DFT results

compound	space group	system	theory	remark	result
bare MgO(100)	-	surface O atom (bonded to 4 Mg, and to Ti of the adsorbate; 0.5 Å above the adsorbate-free surface's top heavy atom) beside intact adsorbed TiCl4, coverage 0.71 per nm²	r2SCAN on r2SCAN+rVV10 geometries	a bond of the surface opens	ground-state QTAIM charge of O -1.32 e; q_Bader(O) with the core hole (hole charge included) -0.83 e
beta-gallium oxide	C2/m	pair made of a native O interstitial and a native O interstitial (O_i–O_i), charge +2, on the O site with 3 Ga at 1.84 to 1.94 Å	r²SCAN	-	Bader charge of one O atom 2.6 Å from the defect center -1.28 e; Bader charge of one Ga atom 2.8 Å from the defect center 1.94 e; q_Bader(O) averaged over 2 atoms 2.9 Å from the defect center -1.28 e; Bader charge of one O atom 3.3 Å from the defect center -1.29 e; q_Bader(O) averaged over 2 atoms 3.4 Å from the defect center -1.30 e; Bader charge of one Ga atom 3.4 Å from the defect center 2.00 e
amorphous InGaZnO4 surface at a coverage of 6.9 OH per nm²	-	surface O atom (bonded to H and Ga, and to Ti of the adsorbate; 0.9 Å below the adsorbate-free surface's top heavy atom) beside the adsorbed product of the step O-H* + TiCl4 → O-TiCl3* + HCl, coverage 0.86 per nm²	r2SCAN on r2SCAN+rVV10 geometries	one small patch, and a learned potential made the glass; the surface is metastable, as it has a lower form; the product may have lower forms	ground-state QTAIM charge of O -1.27 e; q_Bader(O) with the core hole (hole charge included) -0.84 e
rutile tin dioxide	-	Y incorporated on the Sn sublattice (YSn), charge -1, atom: O with 2 Sn at 2.00 to 2.02 Å and 1 Y at 2.21 Å, 2.2 Å from the defect	r²SCAN	-	O Bader charge q (ground state) -1.33 e; Δq_Bader(O) relative to the pristine bulk -0.04 e
baddeleyite (zirconia)	-	Ge incorporated on the Zr sublattice (GeZr), charge 0, atom: O with 1 Ge at 1.86 Å and 2 Zr at 2.08 to 2.19 Å, 1.9 Å from the defect	r²SCAN	-	O Bader charge q (ground state) -1.30 e; Δq_Bader(O) relative to the pristine bulk 0.00 e
bare (0001) surface of α-Al2O3	-	surface O atom (bonded to 3 Al, and to Al of the adsorbate; 0.2 Å below the adsorbate-free surface's top heavy atom; one of 3 alike) beside intact adsorbed AlMe3, coverage 0.73 per nm²	r2SCAN on r2SCAN+rVV10 geometries	at best metastable, as a reacted form is lower	ground-state QTAIM charge of O -1.69 e; q_Bader(O) with the core hole (hole charge included) -0.98 e
tetragonal strontium titanate	I4/mcm	Al incorporated on the Ti sublattice (AlTi), charge -1	r²SCAN	-	q_Bader(O) averaged over 6 atoms 1.9 Å from the defect center -1.42 e; Bader charge of one Sr atom 3.3 Å from the defect center 1.62 e; q_Bader(Sr) averaged over 7 atoms 3.4 Å from the defect center 1.62 e; q_Bader(Ti) averaged over 2 atoms 3.8 Å from the defect center 2.28 e; Bader charge of one O atom 4.4 Å from the defect center -1.32 e
cubic Y2O3	Ia-3	Hf on Y's site, charge +1, on the Y site with 6 O at 2.25 to 2.33 Å, atom: O with 1 Hf at 2.09 Å and 3 Y at 2.32 to 2.39 Å, 2.1 Å from the defect	r²SCAN	-	O Bader charge q (ground state) -1.43 e; Δq_Bader(O) relative to the pristine bulk 0.04 e
bixbyite indium oxide	Ia-3	N incorporated on the O sublattice (NO), charge -1	r²SCAN	-	q_Bader(O) averaged over 2 atoms 3.6 Å from the defect center -1.29 e
α-cristobalite SiO2(101) slab with single (Q3) silanols at a coverage of 4.9 nm⁻²	-	O atom (in C7H9O2Si; bonded to H and Si; accepting an H bond from O, donating an H bond to O) of the adsorbed product of the step O-SiPh(OMe)2* + H2O → O-SiPh(OH)(OMe)* + MeOH (earlier: SiPh(OMe)3 binds at O-H and loses OMe as MeOH), coverage 0.61 per nm²	r2SCAN on r2SCAN+rVV10 geometries	the product may have lower forms	ground-state QTAIM charge of O -1.47 e; q_Bader(O) with the core hole (hole charge included) -1.03 e; core-hole-induced increase in the adsorbate's Bader electron count (overestimates CT) 0.13
hydroxylated anatase TiO2(001) at a terminal OH coverage of 4.7 nm⁻²	-	surface O atom (bonded to Ti, and to Ti of the adsorbate; 0.2 Å below the adsorbate-free surface's top heavy atom) beside the adsorbed product of the step O-H* + Ti(OiPr)4 → O-Ti(OiPr)3* + iPrOH, coverage 0.78 per nm²	r2SCAN on r2SCAN+rVV10 geometries	the real surface's full reconstruction is left out; the product may have lower forms	ground-state QTAIM charge of O -1.08 e; q_Bader(O) with the core hole (hole charge included) -0.69 e
clean NiSi(010) (Pnma setting, b the shortest axis)	-	O atom (bonded to C, and to Si of the surface) of intact adsorbed acetone, coverage 0.89 per nm²	r2SCAN on r2SCAN+rVV10 geometries	the thin slab distorts; the surface is metastable, as it has a lower form	ground-state QTAIM charge of O -1.36 e; q_Bader(O) with the core hole (hole charge included) -0.83 e; core-hole-induced increase in the adsorbate's Bader electron count (overestimates CT) 0.44
amorphous HfO2 sandwiched between two Pt(111) electrodes	-	O atom (bonded to 4 Hf at 2.07 to 2.37 Å; 3.1 Å into the amorphous HfO2 from the electrode's outer plane) in a stack	r²SCAN	one small model of the interface; the stack has a lower, rebuilt form	ground-state QTAIM charge of O -1.37 e; number of extra electrons on the core-ionised atom in bands within approximately 1 eV of the Fermi level 0.00
single O atom inserted into amorphous Mo2C	-	in one cell, at the most stable site, with nearby atoms Mo 2.05, Mo 2.05, Mo 2.06, Mo 2.06, Mo 2.25 Å away	r²SCAN	a learned potential made the glass	atoms-in-molecules (AIM) net charge on the O atom -1.25 e; approximate V̄_O per atom 7.1 Å³; largest shift in a host atom's position (one molybdenum atom) 0.23 Å
wurtzite zinc oxide	P63mc	pair made of Sn incorporated on the Zn sublattice and Si incorporated on the Zn sublattice (SnZn–SiZn), charge +2, atom: O with 1 Si at 1.62 Å and 2 Zn at 2.05 Å, 1.6 Å from the defect	r²SCAN	-	O Bader charge q (ground state) -1.51 e; Δq_Bader(O) relative to the pristine bulk -0.24 e
bare W(110) surface	-	O atom (in C6H5CoO; bonded to C, and to W of the surface) of the adsorbed product of the step CoCp(CO)2 → Co(C5H5)(CO)* + CO*, coverage 0.88 per nm²	r2SCAN on r2SCAN+rVV10 geometries	the product may have lower forms	ground-state QTAIM charge of O -1.12 e; q_Bader(O) with the core hole (hole charge included) -0.74 e; core-hole-induced increase in the adsorbate's Bader electron count (overestimates CT) 0.86